According to DFT (LDA), LiGaS2 (lithium gallium sulfide) in P3m1 has a formation energy from the elements of -1.04 eV per atom.